First-principles data

We ran DD-PBE0 on HSE06 geometries on a zinc-for-zirconium substitution in monoclinic zirconium oxide (P2_1/c, monoclinic) (charge -1, spin 1/2, about C1 symmetry, nucleus: O with 2 Zr at 2.08 to 2.13 Å and 1 O at 2.39 Å, with the most spin) (remark: this charge is never the stable one) and found that its ¹⁷O isotropic hyperfine coupling constant is -39.0 MHz, its ¹⁷O anisotropic hfi parameter (A∥ − a)/2 is -113 MHz, its electric quadrupole interaction constant eQV_zz/h of O-17 is -13.0 MHz and its Voronoi spin population of the atom is 0.740 electrons.
We ran r2SCAN+rVV10 on the reaction O-H* + Zr(NMe2)4 → O-Zr(NMe2)3* + HNMe2 (first ligand exchange) on Si(100)-(2×1), with one OH and one H on each dimer, and every OH on the same side of the row (1.18 nm² cell) and found that its ZPE correction to the pre-reaction adsorption energy is 0.00 eV.
We ran r2SCAN meta-GGA on vacancy-compensated, anion-doped Pca2₁ ZrO2 with N on 3.12% of anion sites and 1.56% of O sites empty ((111) film strained -2% biaxially, Zr32O61N2 model cell, O migrating across the cation planes during uniform switching via Pbcm) (remark: the same calculation in r2SCAN+rVV10 missed its lab check; real films switch at far lower fields) and found that its homogeneous-switching coercive field from the path's steepest slope, forward is 15.3 MV/cm and its intrinsic coercive field from the maximum slope of the switching path, backward is 15.0 MV/cm.
When the aqueous cleavage of the Si-Si bond of Si(SiH3)F2-SiH3 (a cluster model of silicon) by F⁻ (2 further explicit waters, etchant at 1 mol/L, associative path) is calculated with ωB97M-V/SMD//B3LYP-D4 (remark: this method missed its lab check), the relative Gibbs energy of the pre-reactive complex (25 °C, separated reactants as zero) is 18.4 kJ/mol, the relative Gibbs energy of TS1 (Si-F formation, 25 °C, separated reactants taken as zero) is 21.7 kJ/mol, the relative Gibbs energy of intermediate 1 (adduct, 25 °C, separated reactants = 0) is -28.9 kJ/mol, the Gibbs energy of the second transition state relative to the separated reactants (Si-O forms and Si-Si breaks, 25 °C) is 29.1 kJ/mol, the Gibbs free energy of the second intermediate (bond cleaved, new group on the central atom) relative to the separated reactants at 25 °C is 24.7 kJ/mol and the ΔG(TS3, 2 H transfers) vs. separated reactants at 25 °C is 25.1 kJ/mol.
We ran r2SCAN meta-GGA on an O atom (bonded to 2 Ga and 1 Zn; 1.76 Å from the defect) at interstitial H (charge +1; as a hydroxyl; nearest metals Ga at 2.4 Å, Ga at 2.8 Å, Ga at 2.8 Å, Zn at 2.8 Å and Ga at 2.9 Å) in a-InGaZnO (In:Ga:Zn = 1:2:1) (remark: not checked against measurements; a learned potential made the glass; includes a lasting rearrangement of the glass; without the cell's charged background, about 0.2 eV higher per unit of positive charge; with the core hole its sign may differ) and found that its initial-state O 1s core-level shift (CLS) from the mean O binding energy in the defect-free film is 0.34 eV and its initial-state O 1s core-level binding energy shift relative to the same atom in the defect-free structure is 0.15 eV.
We ran HSE06 on r2SCAN geometries on an O atom (bonded to 3 In and 1 Zn; 3.15 Å from the defect) at an O vacancy (charge 0; the missing O was bonded to 3 In and 1 Zn; nearest metals In at 1.6 Å, In at 2.1 Å, In at 2.4 Å, Zn at 2.7 Å and In at 3.7 Å) in amorphous indium zinc oxide with an atomic In:Zn ratio of 2:1 (remark: such values missed their lab check; a learned potential made the glass; it may ionize in a larger cell; the sign means little, as η is near 1) and found that its ¹⁷O quadrupolar coupling constant C_Q is -2.57 MHz.
We ran HSE06 hybrid DFT on an H interstitial defect near the SiO2–GaN(1-100) interface (0.1 Å from interface 1 in a-SiO2, bonded to 1 O for q = +1 and to 1 Si for q = -1) (remark: one site in one model; the H stays a proton, with its electrons on the stack's own atoms) and found that its integrated spin density in charge state 0 is 1 μ_B, its d(H–N), shortest bond of the H atom, q = 0 is 1.043 Å, its IAO charge on the hydrogen atom (q = 0) is 0.24 e and its largest Hirshfeld-projected spin on any one atom, an Si atom, charge state 0 is 0.51 μ_B.
We ran r2SCAN+rVV10 on antipolar orthorhombic (Pbca) HfO2 with Nd on 6.25% of the cation sites and compensating vacancies on 1.56% of the O sites (clamped to the polar phase's (001) plane at -2% biaxial strain, in its own lowest orientation, one quasi-random Hf30Nd2O63 cell) and found that its V/N_cation is 33.44 Å^3 and its average biaxial film stress σ_f (compressive negative) is -0.1 GPa.
We ran r2SCAN meta-GGA on an O atom (bonded to 1 In and 2 Ga; 3.39 Å from the defect) at an O vacancy holding one H (charge +1; as H on metal; the missing O was bonded to 4 Ga; nearest metals Ga at 1.9 Å, Ga at 2.1 Å, Ga at 2.5 Å, Ga at 2.7 Å and Ga at 3.0 Å) in amorphous In-Ga oxide (In:Ga = 1:5) (remark: such values missed their lab check; a learned potential made the glass; the structure isn't a minimum in HSE06; includes a lasting rearrangement of the glass) and found that its ¹⁷O quadrupolar coupling constant C_Q is 5.55 MHz and its EFG asymmetry parameter η is 0.34.
We ran transition-state theory on RPBE with r2SCAN+rVV10's prefactor on a single Ge adatom on Cu(100) (remark: the same calculation in r2SCAN+rVV10 missed its lab check on barriers) and found that its hopping rate per path in the easiest direction at 25 °C is 73 s⁻¹, its hopping rate per path in the easiest direction at 100 °C is 10000 s⁻¹, its hopping rate per path in the easiest direction at 250 °C is 3e+06 s⁻¹ and its hopping rate per path in the easiest direction at 400 °C is 6.9e+07 s⁻¹.
We ran RPBE on rescaled r2SCAN geometries on (111) cleavage through a layer of substitutional Sc on Co sites in cobalt disilicide (Fm-3m, cubic) (fluorite (C1) structure, 2.05 Sc atoms/nm², i.e. 1 per 4 primitive cells of the cleavage plane, no net charge in the cell, fracture between atomic planes separated by 1.53 Å, both surfaces terminated by Si) (remark: not checked against measurements) and found that its rigid ΔW_sep per Sc atom (doped minus pure crystal) is -1.14 eV, its rigid-block cohesive strength estimated at the separation of maximum traction in r2SCAN is 23.1 GPa and its relative change in cohesive strength vs. the pure crystal (estimated at the r2SCAN peak-stress separation) is -8.2 %.
We ran harmonic transition-state theory on rev-vdW-DF2 on the reaction Al(iPr-amd)Cl2* → Al(iPr-amd)Cl* + Cl* on Al/Cu-terminated η2-CuAl(001) (axes b < c < a) (iPr-amd: N,N'-diisopropylacetamidinate) (remark: this method missed its lab check on barriers) and found that its base-10 logarithm of the forward reaction rate constant in s⁻¹ at 200 °C is 12.3, its base-10 logarithm of the forward reaction rate constant in s⁻¹ at 300 °C is 12.4, its base-10 logarithm of the forward reaction rate constant in s⁻¹ at 400 °C is 12.4, its log10(k_rev/s⁻¹) at 300 °C, per site at unit coverages is 8.9 and its log10 of the reactive sticking probability at 300 °C is 0.0.
When a surface Zn atom (bonded to 3 O; 1.5 Å below the adsorbate-free surface's top heavy atom) beside intact adsorbed MoF6 on (0001) face of wurtzite-structure ZnO after hydroxylation, carrying 5.6 OH bridges per nm² (surface coverage 0.92 nm⁻²) is calculated with HSE06 ΔSCF on r2SCAN+rVV10 geometries (remark: its lab check passed, but had no case like this; the slab has an unscreened polarization field; partly dissociated, with a bond stretched by over 18%; the slab's own field lowers the top's lines by roughly 0.2 eV against the substrate's; a bond of the surface opens), the Zn 2p3/2 core-level shift with respect to the substrate line is 1.18 eV.
When a surface O atom (bonded to 2 Hf, and to Co of the adsorbate; 0.1 Å above the adsorbate-free surface's top heavy atom) beside reacted dicobalt hexacarbonyl tert-butylacetylene (rearranged) on HfO2(-111) (monoclinic, clean surface) (surface coverage 0.76 nm⁻²) is calculated with r2SCAN on r2SCAN+rVV10 geometries (remark: other products may be lower), the ground-state QTAIM charge of O is -1.23 e.
We ran rev-vdW-DF2 on the band of the scissor of AsH2 bonded to Ge (one mode per cell) at the reacting site after the step AsH3(g) → AsH2* + H* (at the two atoms of one dimer (bare Ge and bare Ge)) on Ge(001)-2×1 surface without adsorbates (cell covering 2.6 square nanometres) (remark: not checked against measurements; the product may have lower forms) and found that its IR intensity per cell with the field normal to the surface is 0.1 km/mol.
When H atom adsorbed on Ir(211) at a F precoverage of 12.8 nm⁻² (1.09 nm² of surface per periodic cell) is calculated with rev-vdW-DF2 (remark: this method missed its lab check on clean surfaces), the formation energy relative to H2(g) is -0.28 eV and the ΔE_ads relative to the clean surface (positive = weaker adsorption) is 0.49 eV.
When an O atom (bonded to 3 Ga; 2.96 Å from the defect) at an O vacancy holding two H (charge +2; as one H on metal and a hydroxyl; the missing O was bonded to 3 Ga; nearest metals Ga at 1.8 Å, Ga at 2.3 Å, Ga at 2.7 Å, Ga at 3.0 Å and Ga at 3.0 Å) in amorphous indium gallium oxide with an atomic In:Ga ratio of 1:2 is calculated with r2SCAN meta-GGA (remark: not checked against measurements; a learned potential made the glass; without the cell's charged background, about 0.2 eV higher per unit of positive charge; with the core hole its sign may differ), the initial-state O 1s core-level shift (CLS) from the mean O binding energy in the defect-free film is 0.33 eV and the initial-state O 1s core-level binding energy shift relative to the same atom in the defect-free structure is 0.14 eV.
We ran r2SCAN on HSE06 geometries on a tungsten-for-silicon substitution in 3C-carborundum (3C polytype, charge +1, spin 1/2, about D2d symmetry, nucleus: Si with 4 C at 1.87 to 1.90 Å, 3.13 Å from the atom with the most spin, mean of 8 alike) (remark: the isotropic part lacks core polarization) and found that its isotropic HFCC of ²⁹Si is -49.0 MHz and its b(²⁹Si) (A∥ = a + 2b) is -3.01 MHz.
When a silver interstitial defect in 3R-molybdenum(IV) sulfide (R3m, rhombohedral) is calculated with HSE06 hybrid DFT, the nearest-neighbor Ag-S distance (charge state +1) is 2.47 Å and the nearest-neighbor Ag-S distance (charge state 0) is 2.47 Å.
We ran r2SCAN meta-GGA on a Ga atom (with a share of the trapped electrons; neighbours O at 1.88, 1.92 and 2.06 Å; nearest metal Ga at 2.47 Å; 1.7 Å from the defect) at an O vacancy holding one H (charge -1; as H on metal; the missing O was bonded to 2 Ga and 1 Zn; nearest metals Ga at 1.3 Å, Ga at 1.7 Å, Zn at 2.1 Å, Ga at 3.0 Å and Ga at 3.5 Å) in a-InGaZnO (In:Ga:Zn = 1:4:1) (remark: not checked against measurements; a learned potential made the glass; metals trap two of the electrons, and in HSE06 such forms are almost never as stable as charge +1; without the cell's charged background, about 0.2 eV higher per unit of positive charge; with the core hole its sign may differ) and found that its initial-state Ga 1s core-level shift (CLS) from the mean Ga binding energy in the defect-free film is -0.17 eV and its initial-state Ga 1s core-level binding energy shift relative to the same atom in the defect-free structure is -0.03 eV.
When a 4-atom Pt cluster on bare NiAl(110) (lowest form found, unreacted with the surface) is calculated with RPBE (remark: the same calculation in r2SCAN+rVV10 missed its lab check; a larger cell may hold a lower, longer shape), the binding energy per atom relative to isolated adatoms (positive = bound) is 0.13 eV, the binding energy of one atom to the rest of the adsorbed cluster, relative to an isolated adatom (positive if bound) is 0.22 eV, the E/atom above the bulk metal is -0.03 eV, the per-atom atomisation energy of the adsorbed cluster into gas-phase atoms, leaving the clean slab is 4.86 eV and the splitting energy into 2-atom + 2-atom adsorbed clusters is 0.20 eV.
We ran r2SCAN+rVV10 on a free-standing (100) film of 6 cation layers cut from non-polar orthorhombic (Pbcn) Hf0.5Zr0.5O2 (indexed on a 4.9 × 5.7 × 5.2 Å cell, Hf and Zr in alternate planes, at -3% biaxial strain, bare) (remark: not checked against measurements; it may have no barrier to the lower form; only metastable) and found that its mean cation–O bond length for 2-coordinate O on the higher-vacuum-level side is 2.05 Å, its mean QTAIM charge of O coordinated by 2 cations at the surface with the higher vacuum level is -1.28 e, its mean cation–O bond length for 3-coordinate O on the higher-vacuum-level side is 2.09 Å and its mean QTAIM charge of O coordinated by 3 cations at the surface with the higher vacuum level is -1.32 e.
We ran r2SCAN meta-GGA on P63mc 4H-SiC with 2.78% V occupancy of the C sublattice (1.3×10²¹ cm⁻³) (neutral periodic dopants at a hexagonal site (4 Si neighbours), undoped r2SCAN lattice, m site symmetry, no spin-orbit) (remark: not checked against measurements; another form is close in energy, and other methods may prefer it) and found that its calculated centroid of the second-lowest majority-spin impurity band in the band gap, measured from the valence band maximum is 0.74 eV, its calculated E_min − E_VBM of the second-lowest majority-spin impurity band in the gap is 0.51 eV, its calculated top of the second-lowest majority-spin impurity band in the gap above the valence band edge is 1.00 eV, its fractional occupancy of the second-lowest impurity band in the band gap, majority spin is 100 %, its V site projection of the second-lowest spin-majority in-gap defect band is 49 % and its weight of the second-lowest majority-spin in-gap impurity band on the atoms neighboring V is 20 %.
When the reaction Ni(CH2CHCH2)(Cp)* → Ni(CH2CCH2)(Cp)* + H* on Ni-terminated δ-Ni2Si(100) (axes b < a < c) precovered with 22.9 Ni per nm² (1.05 nm² cell) is calculated with optB88-vdW//rev-vdW-DF2 (remark: the same calculation in rev-vdW-DF2 missed its lab check on clean surfaces' barriers; an adsorbate's ring lies on the surface, and has nearly left its metal; an adsorbed state may be short-lived; the program warned about an electronic state), the forward activation barrier from the adsorbed reactant is 1.11 eV.